Within one-shot HSE06 on r2SCAN+rVV10 orbitals and geometries, a free-standing (001)-cut slab of Pbca TiO$_2$ (brookite) containing 3 layers of metal atoms (indexing cell: 9.2 × 5.4 × 5.1 Å, adsorbates: none) (remark: not checked against measurements; these methods wrongly put other TiO2 phases below rutile) is found to have a bulk energy difference ΔE (parent crystal minus P42/mnm rutile) of -42.7 meV per cation.